Computed values

At the r2SCAN meta-GGA level, a Ga atom (neighbours O at 1.83, 1.86 and 1.87 Å; H at 1.60 Å; nearest metal In at 3.25 Å; 1.6 Å from the defect) at an O vacancy holding one H (charge -1; as H on metal; the missing O was bonded to 2 In, 1 Ga and 1 Zn; nearest metals Zn at 1.8 Å, In at 1.8 Å, Ga at 1.9 Å, In at 2.7 Å and Ga at 3.3 Å) in non-crystalline InGaZnO$_{4}$ formed by cooling at 270 kelvin per picosecond (remark: such values missed their lab check; a learned potential made the glass; it may ionize in a larger cell; metals trap two of the electrons, and in HSE06 such forms are almost never as stable as charge +1; includes a lasting rearrangement of the glass) shows a quadrupole coupling C_Q of ⁷¹Ga of 18.1 MHz and a field-gradient asymmetry η of 0.56.